Computed values

| formula | theory | energy relative to the P63/m structure [meV/atom] |
|---|---|---|
| cubic spinel Ge3N4 | LDA | 71.61 |